Simulation summary

At the RPBE ΔSCF on r²SCAN+rVV10 geometries level, a surface Co atom (bonded to 9 Co, and to C of the adsorbate; 0.1 Å above the adsorbate-free surface's top heavy atom; one of 6 alike) beside reacted InMe3 (split into CH3In (on Co) and 2 × CH3 (on Co)) on adsorbate-free Co(0001) (adsorbed at an areal density of 1.19/nm²) (remark: its lab check passed, but had no case like this; other products may be lower; about the mean of a spin-split line) shows a core-level Co 2p3/2 binding-energy shift (relative to the substrate's own line) of -0.12 eV.